DFT results

When WMoF6 [R-3] is calculated with r²SCAN+U+rVV10, the heat of formation is -2.6 eV atom⁻¹.

When Cu3TaTe4 [P-43m] (temperature: 300) is calculated with Boltzmann equation in PBEsol, the mean κL at 300 K (BTE, PBEsol) is 4.82 W/m·K, the lowest directional κL at 300 K from the PBEsol phonon Boltzmann transport equation is 4.82 W/m·K, the ratio of κph in the most conductive direction to that in the least conductive (300 K, Boltzmann equation, PBEsol) is 1.00, the phonon ⟨Γ/ω⟩ at 300 K (PBEsol, BTE) is 1.08 % and the coherence fraction κC/κL at 300 K (PBEsol, BTE) is 1.10 %.

We ran r²SCAN on MgAl2GeN4 [Cmc2_1] and found that its volume is 11 Å³/atom.

As measured, LiGaTe2 (I-42d) has a band gap of 2.31 eV (chalcopyrite). We ran HSE on chalcopyrite LiGaTe2 and found that its calculated minimum direct energy gap is 2.64 eV.

When AgBi2Cu3O7 [P2/m] is calculated with HSE, the calculated band gap is 0.0 eV.

We ran r²SCAN on Sr3Pb2Ti6SnO18 [Cm] and found that its net magnetic moment μ is 0.0 μB per atom.

When the (11-2) surface of Cs2MgSnTe4 [C2/c] is calculated with r²SCAN+rVV10, the surface energy is 0.2 J/m².

We ran r²SCAN+D4 on Y4C3Br4 [P2/m] and found that its volume is 23 Å³/atom.